Relaxed structures from a DFT study of the reaction N-H* + TiCp(NMe2)3 → N-Ti(C5H5)(NMe2)2* + HNMe2 (first ligand exchange) on β-Si3N4(0001) with 6.0 NH2 and 6.0 NH per nm²

They can include metastable forms, forms that only their symmetry keeps from distorting, and reference structures, such as a clean host or a free molecule. Many lattices were held, and may come from another functional. Learned potentials proposed many of the starting structures, and made any amorphous part.

A slab (11 C, 68 H, 72 N, 45 Si and 1 Ti atoms), relaxed in r2SCAN+rVV10 with the first 60 atoms held:
197
Lattice="13.1581 0 0 -6.5791 11.3953 0 0 0 30" pbc="T T F"
H 10.907 0.976 6
H 6.859 1.361 6
H 1.971 1.461 6
H 4.328 4.775 6
H 0.28 5.159 6
H 8.55 5.26 6
H -2.251 8.573 6
H 6.859 8.958 6
H 1.971 9.058 6
H 4.546 1.866 6.36
H -0.657 2.727 6.36
H 9.269 3.005 6.359
H -2.033 5.664 6.36
H 5.922 6.525 6.36
H 2.689 6.803 6.359
H 4.546 9.463 6.36
H -0.657 10.323 6.36
H -3.89 10.602 6.359
N 8.772 0 7.197
Si 10.487 0.212 7.197
Si 7.731 1.379 7.197
Si 1.52 2.207 7.197
N -0.203 2.392 7.197
N 4.609 2.426 7.197
N 8.752 2.779 7.197
N 2.193 3.798 7.197
Si 3.908 4.011 7.197
Si 1.152 5.177 7.197
Si 8.099 6.006 7.197
N -1.97 6.225 7.197
N 6.376 6.191 7.197
N 2.173 6.577 7.197
N -4.386 7.597 7.197
Si -2.672 7.809 7.197
Si 7.731 8.975 7.197
Si 1.52 9.804 7.197
N -0.203 9.989 7.197
N 4.609 10.023 7.197
N -4.406 10.375 7.197
N 4.386 0 8.649
N 10.985 1.02 8.649
N 1.97 1.372 8.649
N 6.783 1.406 8.649
Si 5.059 1.591 8.649
Si -1.152 2.42 8.649
Si 9.251 3.586 8.649
N -2.193 3.799 8.649
N 4.406 4.818 8.649
N 0.203 5.205 8.649
N 8.549 5.171 8.649
Si -1.52 5.389 8.649
Si 5.427 6.218 8.649
Si 2.672 7.384 8.649
N 4.386 7.597 8.649
N -2.173 8.617 8.649
N 1.97 8.969 8.649
N 6.782 9.003 8.649
Si 5.059 9.188 8.649
Si -1.152 10.017 8.649
Si -3.908 11.183 8.649
N 8.773 -0.001 10.132
Si 10.494 0.2 10.103
Si 7.739 1.39 10.101
Si 1.505 2.208 10.101
N -0.219 2.39 10.094
N 4.617 2.413 10.093
N 8.76 2.792 10.094
N 2.193 3.799 10.131
Si 3.914 3.998 10.101
Si 1.159 5.19 10.101
Si 8.085 6.007 10.101
N -1.963 6.211 10.093
N 6.36 6.191 10.094
N 2.181 6.592 10.095
N -4.386 7.597 10.131
Si -2.665 7.797 10.101
Si 7.738 8.988 10.101
Si 1.506 9.804 10.103
N -0.219 9.988 10.094
N 4.617 10.009 10.095
N -4.399 10.389 10.094
N 4.386 -0.001 11.644
N 10.991 1 11.558
N 1.951 1.375 11.555
N 6.795 1.421 11.554
Si 5.075 1.585 11.552
Si -1.163 2.407 11.556
Si 9.247 3.602 11.554
N -2.193 3.797 11.646
N 4.412 4.8 11.554
N 0.215 5.219 11.554
N 8.531 5.174 11.555
Si -1.505 5.384 11.554
Si 5.416 6.207 11.556
Si 2.666 7.401 11.557
N -2.166 8.599 11.554
N 1.95 8.973 11.56
N 6.794 9.02 11.556
Si 5.074 9.185 11.558
Si -1.163 10.005 11.555
Si -3.912 11.199 11.555
N 4.385 7.597 11.65
N -0.156 2.422 12.936
N 4.555 2.447 12.931
N 8.756 2.726 12.936
N -2.02 6.248 12.935
N 6.422 6.22 12.937
N 2.177 6.518 12.937
N -0.159 10.025 12.938
N 4.558 10.047 12.942
N -4.401 10.322 12.937
Si 10.475 0.228 13.024
Si 7.723 1.367 13.016
Si 1.537 2.208 13.018
Si 3.897 4.021 13.014
Si 1.143 5.158 13.017
Si 8.116 6.007 13.018
Si -2.683 7.822 13.015
Si 7.727 8.961 13.015
Si 1.535 9.807 13.025
N 8.77 0.002 13.192
N 2.193 3.798 13.181
N -4.387 7.597 13.178
H 4.134 1.814 13.613
H 9.517 2.676 13.615
H -0.492 3.108 13.614
H -2.444 5.615 13.615
H 2.945 6.459 13.608
H 6.087 6.903 13.617
H 4.122 9.413 13.614
H -3.641 10.272 13.618
H -0.498 10.715 13.61
N 10.923 1.137 14.421
N 6.708 1.313 14.412
N 2.102 1.378 14.425
N 4.349 4.921 14.415
N 0.131 5.085 14.415
N 8.68 5.178 14.425
N -2.239 8.727 14.417
N 6.722 8.892 14.421
N 2.096 8.959 14.42
H 11.901 1.362 14.544
H 6.039 2.063 14.525
H 5.33 5.134 14.538
H -0.542 5.828 14.544
H 1.795 7.998 14.519
H -1.255 8.932 14.529
H 6.05 9.639 14.538
H 1.79 0.425 14.559
H 8.374 4.224 14.562
H 10.492 0.855 15.291
H 7.185 1.106 15.279
H 2.035 1.915 15.281
H 3.92 4.615 15.279
H 0.611 4.862 15.277
H 8.634 5.714 15.281
H -2.642 8.393 15.283
H 7.223 8.699 15.279
H 2.018 9.448 15.304
H 4.437 7.574 15.692
H -0.287 10.268 15.945
H 2.315 6.288 16.011
H -0.527 7.6 16.609
H 4.441 10.298 16.635
H 8.739 0.258 16.736
C 4.5 7.543 16.79
C -0.304 10.331 17.044
C 2.458 6.408 17.096
H 4.99 6.59 17.055
H 5.154 8.35 17.118
H -1.364 10.364 17.339
H 0.14 11.286 17.325
N 3.191 7.624 17.404
H 3.013 5.522 17.452
C 3.89 10.528 17.536
H 1.48 6.393 17.576
C -0.484 8.04 17.62
C 2.678 11.239 17.59
N 0.374 9.216 17.678
H -1.516 8.303 17.902
H -0.139 7.273 18.316
Ti 2.193 8.981 18.355
C 4.22 10.127 18.854
C 2.251 11.285 18.941
H 5.071 9.526 19.146
H 7.916 0.337 19.308
C 3.214 10.608 19.723
H 3.395 6.647 19.846
N 1.765 7.958 19.937
H 0.073 9.114 20.377
C 2.658 7.009 20.565
H 3.169 10.453 20.792
C 0.757 8.418 20.868
H 2.099 6.144 20.96
H 0.166 7.573 21.259
H 3.2 7.452 21.419
H 1.199 8.928 21.742

A slab (11 C, 68 H, 72 N, 45 Si and 1 Ti atoms), relaxed in r2SCAN+rVV10 with the first 60 atoms held:
197
Lattice="13.1581 0 0 -6.5791 11.3953 0 0 0 30" pbc="T T F"
H 10.907 0.976 6
H 6.859 1.361 6
H 1.971 1.461 6
H 4.328 4.775 6
H 0.28 5.159 6
H 8.55 5.26 6
H -2.251 8.573 6
H 6.859 8.958 6
H 1.971 9.058 6
H 4.546 1.866 6.36
H -0.657 2.727 6.36
H 9.269 3.005 6.359
H -2.033 5.664 6.36
H 5.922 6.525 6.36
H 2.689 6.803 6.359
H 4.546 9.463 6.36
H -0.657 10.323 6.36
H -3.89 10.602 6.359
N 8.772 0 7.197
Si 10.487 0.212 7.197
Si 7.731 1.379 7.197
Si 1.52 2.207 7.197
N -0.203 2.392 7.197
N 4.609 2.426 7.197
N 8.752 2.779 7.197
N 2.193 3.798 7.197
Si 3.908 4.011 7.197
Si 1.152 5.177 7.197
Si 8.099 6.006 7.197
N -1.97 6.225 7.197
N 6.376 6.191 7.197
N 2.173 6.577 7.197
N -4.386 7.597 7.197
Si -2.672 7.809 7.197
Si 7.731 8.975 7.197
Si 1.52 9.804 7.197
N -0.203 9.989 7.197
N 4.609 10.023 7.197
N -4.406 10.375 7.197
N 4.386 0 8.649
N 10.985 1.02 8.649
N 1.97 1.372 8.649
N 6.783 1.406 8.649
Si 5.059 1.591 8.649
Si -1.152 2.42 8.649
Si 9.251 3.586 8.649
N -2.193 3.799 8.649
N 4.406 4.818 8.649
N 0.203 5.205 8.649
N 8.549 5.171 8.649
Si -1.52 5.389 8.649
Si 5.427 6.218 8.649
Si 2.672 7.384 8.649
N 4.386 7.597 8.649
N -2.173 8.617 8.649
N 1.97 8.969 8.649
N 6.782 9.003 8.649
Si 5.059 9.188 8.649
Si -1.152 10.017 8.649
Si -3.908 11.183 8.649
Si 10.492 0.198 10.099
Si 7.74 1.383 10.101
Si 1.506 2.211 10.097
N -0.216 2.393 10.087
N 4.615 2.412 10.089
N 8.761 2.787 10.089
N 2.193 3.803 10.134
Si 3.914 3.997 10.098
Si 1.161 5.198 10.102
Si 8.083 6.005 10.099
N -1.961 6.21 10.094
N 6.358 6.193 10.094
N 2.179 6.602 10.102
N 8.77 7.596 10.131
Si -2.665 7.795 10.093
Si 7.733 8.986 10.099
Si 1.509 9.794 10.138
N -0.216 9.985 10.096
N 4.61 10.005 10.096
N -4.404 10.386 10.089
N 2.195 11.39 10.141
N 11.001 0.995 11.549
N 1.955 1.373 11.547
Si 5.072 1.57 11.538
Si -1.161 2.407 11.545
Si 9.251 3.597 11.547
Si 5.409 6.211 11.55
N -2.164 8.597 11.542
Si -3.914 11.194 11.545
N 6.792 1.42 11.554
N -2.189 3.799 11.638
N 4.423 4.791 11.554
N 0.222 5.232 11.561
N 8.524 5.166 11.551
Si -1.5 5.385 11.554
Si 2.652 7.417 11.573
N 1.924 8.977 11.629
N 6.783 9.021 11.551
Si 5.061 9.186 11.562
Si -1.157 10.005 11.556
N -2.198 11.385 11.628
N 4.377 7.598 11.653
N 4.536 2.412 12.918
N -0.134 2.458 12.908
N 8.776 2.715 12.926
N -2.031 6.246 12.936
N 6.413 6.228 12.933
N 2.205 6.502 12.948
N -4.406 10.319 12.926
Si 10.465 0.236 13.017
Si 7.729 1.363 13.013
Si 1.549 2.209 13.006
Si 3.913 3.997 13.002
Si 1.159 5.152 13.018
Si 8.104 6.001 13.008
Si -2.705 7.817 12.982
Si 7.722 8.96 13.001
N 4.541 10.044 12.954
N -0.18 10.063 12.953
N 8.767 0.001 13.217
N 2.211 3.795 13.191
N 8.756 7.589 13.159
Si 1.51 9.778 13.178
H 4.091 1.781 13.587
H 9.563 2.631 13.575
H -0.458 3.165 13.57
H -2.492 5.613 13.594
H 2.986 6.446 13.599
H 6.092 6.933 13.6
H 4.088 9.413 13.619
H -3.639 10.249 13.598
H -0.544 10.745 13.617
N 10.98 1.223 14.328
H 11.96 1.479 14.323
N 2.091 1.363 14.416
N 6.721 1.399 14.428
H 6.005 2.118 14.388
N 4.449 4.835 14.415
H 5.442 5.048 14.417
N 0.123 5.064 14.397
N 8.668 5.166 14.412
N -2.295 8.76 14.361
N 6.72 8.9 14.409
H -1.313 8.996 14.432
H 1.776 0.407 14.518
H 8.412 4.192 14.505
H -0.592 5.775 14.473
H 1.796 7.987 14.468
H 6.049 9.654 14.488
N 1.857 8.988 14.663
H -2.649 8.369 15.223
H 10.657 1.012 15.257
H 7.267 1.512 15.276
H 1.973 1.885 15.275
H 4.182 4.367 15.274
H 0.576 4.874 15.28
H 8.568 5.671 15.282
H 7.23 8.763 15.273
H 8.846 0.141 15.551
H 2.832 6.056 15.567
H 0.242 9.026 15.643
H 5.107 6.95 15.789
H 4.585 10.275 15.873
H -0.862 7.176 16.154
H -0.374 11.126 16.192
H -1.876 10.223 16.335
H 1.507 6.827 16.446
C 2.559 6.514 16.521
C 2.678 11.228 16.502
N -0.098 9.09 16.626
C 3.9 10.537 16.665
C 4.815 7.306 16.784
N 3.42 7.638 16.822
C -0.871 10.335 16.755
C -0.859 7.878 16.992
H 5.426 8.177 17.024
Ti 2.175 9.02 17.05
H -1.898 8.131 17.228
H 2.594 5.749 17.316
H 5.054 6.506 17.507
H -0.965 10.637 17.801
C 2.045 11.289 17.767
H -0.411 7.389 17.856
H 7.658 0.331 17.977
C 4.015 10.173 18.028
H 4.814 9.603 18.479
C 2.876 10.647 18.705
N 1.543 8.184 18.784
H 3.231 6.952 19.077
H -0.161 9.399 19.074
C 2.465 7.478 19.647
C 0.537 8.779 19.634
H 2.662 10.503 19.755
H -0.052 8.007 20.159
H 1.932 6.744 20.274
H 2.986 8.159 20.351
H 0.975 9.414 20.429

A slab (11 C, 68 H, 72 N, 45 Si and 1 Ti atoms), relaxed in r2SCAN+rVV10 with the first 60 atoms held:
197
Lattice="13.1581 0 0 -6.5791 11.3953 0 0 0 30" pbc="T T F"
H 10.907 0.976 6
H 6.859 1.361 6
H 1.971 1.461 6
H 4.328 4.775 6
H 0.28 5.159 6
H 8.55 5.26 6
H -2.251 8.573 6
H 6.859 8.958 6
H 1.971 9.058 6
H 4.546 1.866 6.36
H -0.657 2.727 6.36
H 9.269 3.005 6.359
H -2.033 5.664 6.36
H 5.922 6.525 6.36
H 2.689 6.803 6.359
H 4.546 9.463 6.36
H -0.657 10.323 6.36
H -3.89 10.602 6.359
N 8.772 0 7.197
Si 10.487 0.212 7.197
Si 7.731 1.379 7.197
Si 1.52 2.207 7.197
N -0.203 2.392 7.197
N 4.609 2.426 7.197
N 8.752 2.779 7.197
N 2.193 3.798 7.197
Si 3.908 4.011 7.197
Si 1.152 5.177 7.197
Si 8.099 6.006 7.197
N -1.97 6.225 7.197
N 6.376 6.191 7.197
N 2.173 6.577 7.197
N -4.386 7.597 7.197
Si -2.672 7.809 7.197
Si 7.731 8.975 7.197
Si 1.52 9.804 7.197
N -0.203 9.989 7.197
N 4.609 10.023 7.197
N -4.406 10.375 7.197
N 4.386 0 8.649
N 10.985 1.02 8.649
N 1.97 1.372 8.649
N 6.783 1.406 8.649
Si 5.059 1.591 8.649
Si -1.152 2.42 8.649
Si 9.251 3.586 8.649
N -2.193 3.799 8.649
N 4.406 4.818 8.649
N 0.203 5.205 8.649
N 8.549 5.171 8.649
Si -1.52 5.389 8.649
Si 5.427 6.218 8.649
Si 2.672 7.384 8.649
N 4.386 7.597 8.649
N -2.173 8.617 8.649
N 1.97 8.969 8.649
N 6.782 9.003 8.649
Si 5.059 9.188 8.649
Si -1.152 10.017 8.649
Si -3.908 11.183 8.649
Si 10.493 0.2 10.102
Si 7.738 1.39 10.101
Si 1.505 2.207 10.101
N -0.219 2.39 10.094
N 4.617 2.413 10.093
N 8.76 2.791 10.093
N 2.193 3.798 10.13
Si 3.913 3.998 10.1
Si 1.159 5.189 10.1
Si 8.085 6.006 10.101
N -1.963 6.212 10.093
N 6.36 6.191 10.094
N 2.181 6.591 10.093
N -4.386 7.597 10.132
Si -2.664 7.798 10.102
Si 7.738 8.987 10.101
Si 1.506 9.803 10.103
N -0.219 9.989 10.094
N 4.617 10.009 10.095
N -4.398 10.388 10.094
N 2.193 11.394 10.133
N 4.386 0 11.646
N 10.991 1 11.557
N 1.952 1.374 11.554
N 6.795 1.423 11.556
Si 5.075 1.587 11.554
Si -1.162 2.406 11.556
Si 9.248 3.601 11.554
N -2.192 3.797 11.644
N 4.412 4.8 11.555
N 0.214 5.219 11.552
N 8.53 5.173 11.555
Si -1.506 5.384 11.553
Si 5.416 6.206 11.555
Si 2.666 7.398 11.555
N 4.385 7.596 11.649
N -2.164 8.599 11.557
N 1.948 8.971 11.559
N 6.793 9.017 11.555
Si 5.073 9.184 11.557
Si -1.162 10.007 11.557
Si -3.912 11.197 11.555
N -0.157 2.42 12.936
N 4.556 2.449 12.935
N 8.761 2.726 12.937
N -2.025 6.246 12.934
N 6.42 6.217 12.938
N 2.182 6.507 12.934
N -0.158 10.031 12.941
N 4.556 10.046 12.939
N -4.403 10.319 12.937
Si 10.478 0.227 13.022
Si 7.725 1.37 13.018
Si 1.537 2.206 13.017
Si 3.896 4.022 13.014
Si 1.14 5.151 13.015
Si 8.115 6.005 13.018
Si -2.683 7.82 13.016
Si 7.724 8.958 13.015
Si 1.539 9.811 13.022
N 8.771 0.005 13.189
N 2.194 3.794 13.176
N 8.771 7.595 13.18
H 4.124 1.816 13.61
H 9.524 2.671 13.615
H -0.485 3.112 13.614
H -2.456 5.611 13.609
H 2.959 6.431 13.594
H 6.085 6.902 13.617
H 4.128 9.415 13.618
H -3.644 10.271 13.618
H -0.489 10.733 13.605
N 10.927 1.132 14.423
N 6.706 1.32 14.413
N 2.103 1.376 14.423
N 4.336 4.925 14.426
N 0.125 5.066 14.407
N 8.678 5.175 14.424
H 1.825 7.964 14.409
N -2.234 8.723 14.421
N 2.097 8.94 14.402
N 6.717 8.884 14.418
H 11.907 1.358 14.531
H 6.021 2.06 14.493
H -0.568 5.796 14.506
H -1.256 8.956 14.523
H 6.047 9.631 14.545
H 1.793 0.422 14.553
H 8.381 4.217 14.553
H 5.32 5.125 14.55
H 10.523 0.797 15.287
H 7.191 1.168 15.288
H 2.023 1.911 15.279
H 3.919 4.571 15.278
H 0.624 4.928 15.278
H 8.615 5.705 15.283
H -2.636 8.39 15.288
H 7.215 8.679 15.275
H 1.937 9.363 15.31
H -0.131 10.322 16.019
H 2.84 6.654 16.089
H 0.306 7.533 16.124
H 2.113 11.379 16.083
H 4.121 8.472 16.308
C 2.165 6.619 16.935
H 5.347 9.571 16.94
C 0.827 7.077 16.955
C -0.03 10.18 17.108
C 4.756 8.67 17.174
C 2.118 11.193 17.172
H 5.47 7.834 17.277
H -0.642 9.327 17.404
N 1.353 10.007 17.509
H 3.154 11.088 17.499
H -0.464 11.079 17.578
H 8.272 0.695 17.653
C 2.471 6.115 18.222
C 0.306 6.859 18.247
N 3.982 8.883 18.381
H 3.427 5.715 18.534
Ti 2.1 8.508 18.475
H -0.686 7.117 18.593
C 1.324 6.264 19.032
H 5.352 10.269 19.188
C 4.833 9.336 19.46
H 5.616 8.596 19.698
H 0.721 10.83 19.838
H 1.233 5.983 20.071
N 1.744 9.057 20.285
H 4.248 9.524 20.36
C 0.991 10.22 20.7
H 2.773 7.43 21.143
H 0.066 9.935 21.229
C 2.113 8.253 21.43
H 1.578 10.841 21.396
H 1.232 7.827 21.94
H 2.654 8.86 22.174

A slab (11 C, 68 H, 72 N, 45 Si and 1 Ti atoms), relaxed in r2SCAN+rVV10 with the first 60 atoms held:
197
Lattice="13.1581 0 0 -6.5791 11.3953 0 0 0 30" pbc="T T F"
H 10.907 0.976 6
H 6.859 1.361 6
H 1.971 1.461 6
H 4.328 4.775 6
H 0.28 5.159 6
H 8.55 5.26 6
H -2.251 8.573 6
H 6.859 8.958 6
H 1.971 9.058 6
H 4.546 1.866 6.36
H -0.657 2.727 6.36
H 9.269 3.005 6.359
H -2.033 5.664 6.36
H 5.922 6.525 6.36
H 2.689 6.803 6.359
H 4.546 9.463 6.36
H -0.657 10.323 6.36
H -3.89 10.602 6.359
N 8.772 0 7.197
Si 10.487 0.212 7.197
Si 7.731 1.379 7.197
Si 1.52 2.207 7.197
N -0.203 2.392 7.197
N 4.609 2.426 7.197
N 8.752 2.779 7.197
N 2.193 3.798 7.197
Si 3.908 4.011 7.197
Si 1.152 5.177 7.197
Si 8.099 6.006 7.197
N -1.97 6.225 7.197
N 6.376 6.191 7.197
N 2.173 6.577 7.197
N -4.386 7.597 7.197
Si -2.672 7.809 7.197
Si 7.731 8.975 7.197
Si 1.52 9.804 7.197
N -0.203 9.989 7.197
N 4.609 10.023 7.197
N -4.406 10.375 7.197
N 4.386 0 8.649
N 10.985 1.02 8.649
N 1.97 1.372 8.649
N 6.783 1.406 8.649
Si 5.059 1.591 8.649
Si -1.152 2.42 8.649
Si 9.251 3.586 8.649
N -2.193 3.799 8.649
N 4.406 4.818 8.649
N 0.203 5.205 8.649
N 8.549 5.171 8.649
Si -1.52 5.389 8.649
Si 5.427 6.218 8.649
Si 2.672 7.384 8.649
N 4.386 7.597 8.649
N -2.173 8.617 8.649
N 1.97 8.969 8.649
N 6.782 9.003 8.649
Si 5.059 9.188 8.649
Si -1.152 10.017 8.649
Si -3.908 11.183 8.649
N 8.772 -0.001 10.132
Si 10.493 0.2 10.103
Si 7.738 1.39 10.102
Si 1.506 2.207 10.101
N -0.219 2.39 10.094
N 4.617 2.413 10.093
N 8.76 2.792 10.094
N 2.193 3.798 10.129
Si 3.913 3.998 10.1
Si 1.159 5.189 10.1
Si 8.086 6.007 10.102
N -1.963 6.212 10.093
N 6.361 6.191 10.094
N 2.181 6.59 10.093
N -4.385 7.597 10.132
Si -2.664 7.798 10.102
Si 7.738 8.987 10.101
Si 1.505 9.803 10.102
N -0.219 9.989 10.095
N 4.617 10.009 10.095
N -4.398 10.388 10.094
N 4.386 0 11.646
N 10.991 1.001 11.557
N 1.952 1.374 11.554
N 6.795 1.424 11.556
Si 5.075 1.587 11.554
Si -1.162 2.406 11.556
Si 9.248 3.602 11.555
N -2.192 3.797 11.644
N 4.413 4.8 11.554
N 0.213 5.218 11.551
N 8.53 5.174 11.556
Si -1.506 5.384 11.553
Si 5.416 6.206 11.555
Si 2.666 7.398 11.556
N 4.385 7.596 11.65
N -2.164 8.598 11.558
N 1.948 8.971 11.558
N 6.794 9.017 11.555
Si 5.073 9.184 11.557
Si -1.162 10.006 11.557
Si -3.911 11.198 11.555
N -0.157 2.419 12.936
N 4.556 2.448 12.935
N 8.76 2.727 12.938
N -2.024 6.245 12.935
N 6.42 6.217 12.938
N 2.181 6.508 12.935
N -0.157 10.031 12.941
N 4.557 10.047 12.939
N -4.402 10.321 12.937
Si 10.478 0.228 13.023
Si 7.725 1.37 13.018
Si 1.536 2.206 13.017
Si 3.896 4.022 13.013
Si 1.139 5.15 13.014
Si 8.115 6.006 13.019
Si -2.682 7.82 13.018
Si 7.725 8.959 13.015
Si 1.54 9.813 13.02
N 8.771 0.007 13.187
N 2.194 3.794 13.174
N -4.387 7.596 13.18
H 4.123 1.816 13.61
H 9.523 2.672 13.616
H -0.485 3.111 13.614
H -2.454 5.611 13.61
H 2.96 6.426 13.591
H 6.084 6.902 13.617
H 4.129 9.416 13.619
H -3.644 10.273 13.62
H -0.487 10.733 13.606
N 10.927 1.131 14.425
N 6.707 1.318 14.414
N 2.101 1.38 14.426
N 4.336 4.926 14.425
N 0.124 5.058 14.405
N 8.677 5.176 14.426
H 1.837 7.967 14.405
N -2.232 8.721 14.423
N 2.103 8.945 14.4
N 6.72 8.885 14.419
H 11.906 1.357 14.535
H 6.022 2.058 14.497
H -0.568 5.789 14.508
H -1.254 8.96 14.521
H 1.788 0.428 14.564
H 8.382 4.218 14.556
H 5.321 5.123 14.551
H 6.051 9.631 14.551
H 10.523 0.793 15.29
H 7.193 1.165 15.287
H 2.024 1.921 15.278
H 3.915 4.576 15.277
H 0.624 4.92 15.274
H 8.612 5.707 15.285
H -2.623 8.383 15.293
H 7.22 8.677 15.274
H 1.938 9.368 15.308
H 2.874 6.676 16.034
H 0.338 7.556 16.068
H -0.133 10.338 16.055
H 2.11 11.391 16.132
H 4.131 8.49 16.286
C 2.192 6.622 16.872
C 0.853 7.08 16.891
H 5.346 9.589 16.94
C -0.031 10.175 17.14
H 5.486 7.848 17.241
C 4.764 8.678 17.156
C 2.114 11.192 17.219
H -0.64 9.313 17.417
N 1.352 9.998 17.538
H 3.149 11.088 17.547
H -0.468 11.061 17.63
H 8.261 0.686 17.71
C 2.485 6.084 18.148
C 0.321 6.828 18.172
N 3.988 8.857 18.367
H 3.438 5.676 18.459
H -0.676 7.077 18.513
Ti 2.107 8.472 18.457
C 1.331 6.211 18.95
H 5.358 10.224 19.205
C 4.836 9.286 19.458
H 5.617 8.539 19.683
H 0.688 10.721 19.902
H 1.232 5.906 19.982
N 1.752 8.957 20.284
H 4.249 9.457 20.359
C 0.972 10.086 20.741
H 2.817 7.321 21.077
H 0.053 9.762 21.258
C 2.143 8.12 21.398
H 1.543 10.696 21.46
H 1.274 7.659 21.898
H 2.676 8.71 22.16

A slab (11 C, 68 H, 72 N, 45 Si and 1 Ti atoms), relaxed in r2SCAN+rVV10 with the first 60 atoms held:
197
Lattice="13.1581 0 0 -6.5791 11.3953 0 0 0 30" pbc="T T F"
H 10.907 0.976 6
H 6.859 1.361 6
H 1.971 1.461 6
H 4.328 4.775 6
H 0.28 5.159 6
H 8.55 5.26 6
H -2.251 8.573 6
H 6.859 8.958 6
H 1.971 9.058 6
H 4.546 1.866 6.36
H -0.657 2.727 6.36
H 9.269 3.005 6.359
H -2.033 5.664 6.36
H 5.922 6.525 6.36
H 2.689 6.803 6.359
H 4.546 9.463 6.36
H -0.657 10.323 6.36
H -3.89 10.602 6.359
N 8.772 0 7.197
Si 10.487 0.212 7.197
Si 7.731 1.379 7.197
Si 1.52 2.207 7.197
N -0.203 2.392 7.197
N 4.609 2.426 7.197
N 8.752 2.779 7.197
N 2.193 3.798 7.197
Si 3.908 4.011 7.197
Si 1.152 5.177 7.197
Si 8.099 6.006 7.197
N -1.97 6.225 7.197
N 6.376 6.191 7.197
N 2.173 6.577 7.197
N -4.386 7.597 7.197
Si -2.672 7.809 7.197
Si 7.731 8.975 7.197
Si 1.52 9.804 7.197
N -0.203 9.989 7.197
N 4.609 10.023 7.197
N -4.406 10.375 7.197
N 4.386 0 8.649
N 10.985 1.02 8.649
N 1.97 1.372 8.649
N 6.783 1.406 8.649
Si 5.059 1.591 8.649
Si -1.152 2.42 8.649
Si 9.251 3.586 8.649
N -2.193 3.799 8.649
N 4.406 4.818 8.649
N 0.203 5.205 8.649
N 8.549 5.171 8.649
Si -1.52 5.389 8.649
Si 5.427 6.218 8.649
Si 2.672 7.384 8.649
N 4.386 7.597 8.649
N -2.173 8.617 8.649
N 1.97 8.969 8.649
N 6.782 9.003 8.649
Si 5.059 9.188 8.649
Si -1.152 10.017 8.649
Si -3.908 11.183 8.649
N 8.772 0 10.132
Si 10.493 0.2 10.101
Si 7.738 1.39 10.102
Si 1.506 2.207 10.102
N -0.219 2.392 10.094
N 4.617 2.413 10.094
N 8.76 2.792 10.094
N 2.193 3.798 10.132
Si 3.914 3.998 10.101
Si 1.159 5.189 10.102
Si 8.085 6.006 10.101
N -1.961 6.212 10.094
N 6.36 6.189 10.094
N 2.181 6.59 10.093
N -4.385 7.597 10.13
Si -2.664 7.797 10.102
Si 7.739 8.987 10.101
Si 1.505 9.804 10.101
N -0.219 9.99 10.094
N 4.617 10.01 10.093
N -4.399 10.389 10.094
N 4.386 -0.001 11.647
N 10.992 1.003 11.555
N 1.95 1.375 11.556
N 6.795 1.422 11.558
Si 5.074 1.586 11.555
Si -1.163 2.409 11.555
Si 9.248 3.602 11.555
N -2.192 3.799 11.646
N 4.413 4.799 11.556
N 0.215 5.22 11.557
N 8.53 5.173 11.555
Si -1.505 5.387 11.556
Si 5.417 6.206 11.555
Si 2.669 7.401 11.553
N 4.387 7.597 11.646
N -2.166 8.599 11.556
N 1.95 8.972 11.554
N 6.795 9.017 11.554
Si 5.076 9.184 11.554
Si -1.162 10.005 11.557
Si -3.913 11.197 11.556
N -0.158 2.423 12.937
N 4.554 2.446 12.937
N 8.762 2.724 12.938
N -2.019 6.25 12.939
N 6.42 6.218 12.938
N 2.187 6.513 12.932
N -0.154 10.026 12.938
N 4.561 10.047 12.936
N -4.404 10.32 12.938
Si 10.481 0.226 13.018
Si 7.727 1.366 13.018
Si 1.535 2.207 13.019
Si 3.897 4.022 13.017
Si 1.146 5.16 13.018
Si 8.115 6.006 13.018
Si -2.685 7.823 13.018
Si 7.723 8.959 13.017
Si 1.542 9.81 13.017
N 8.775 0.003 13.187
N 2.192 3.796 13.184
N 8.769 7.595 13.176
H 4.116 1.812 13.609
H 9.524 2.673 13.616
H -0.497 3.103 13.619
H -2.447 5.616 13.616
H 2.959 6.446 13.598
H 6.086 6.905 13.617
H 4.124 9.414 13.608
H -3.64 10.261 13.614
H -0.491 10.713 13.614
N 10.928 1.125 14.425
N 6.72 1.315 14.426
N 2.101 1.373 14.422
N 4.341 4.926 14.423
N 0.146 5.102 14.427
N 8.679 5.174 14.423
N -2.251 8.738 14.412
N 2.119 8.946 14.39
N 6.718 8.889 14.422
H 1.806 0.414 14.547
H 11.912 1.33 14.543
H 6.021 2.046 14.489
H 5.322 5.14 14.543
H -0.541 5.835 14.546
H 1.843 7.975 14.452
H -1.275 8.969 14.532
H 6.05 9.639 14.543
H 8.374 4.219 14.555
H 10.519 0.77 15.28
H 7.24 1.24 15.291
H 2.037 1.9 15.283
H 3.926 4.59 15.283
H 0.637 4.9 15.288
H 8.622 5.708 15.281
H -2.655 8.429 15.286
H 7.215 8.694 15.282
H 2.072 9.399 15.293
H 4.332 8.695 16.098
H 0 10.426 16.055
H 2.815 6.799 16.166
H 0.254 7.762 16.218
H 8.559 0.083 16.531
C -0.205 9.82 16.928
C -0.091 8.412 17.011
C 4.184 8.859 17.177
H 9.749 1.146 17.297
C 2.767 6.954 17.257
H 4.271 9.925 17.394
C 8.79 0.625 17.453
H 8.026 1.411 17.594
H 1.833 6.53 17.633
N 2.892 8.354 17.609
H 3.596 6.37 17.693
H 5.003 8.334 17.697
C -0.676 10.293 18.174
C -0.482 8.015 18.306
H -0.854 11.328 18.431
Ti 1.551 9.344 18.569
N 2.297 11.122 18.583
H -0.489 7.005 18.694
C -0.845 9.181 19.026
H 10.448 0.803 19.488
C 9.446 0.41 19.726
H 3.497 7.461 19.923
H 8.832 1.274 20.033
H -1.189 9.206 20.05
N 1.947 8.797 20.372
H 2.96 11.125 20.571
C 2.915 7.802 20.778
H 2.429 6.927 21.242
H 0.561 10.121 21.248
H 3.611 8.213 21.528
C 1.196 9.272 21.514
H 0.557 8.485 21.95
H 1.876 9.611 22.312
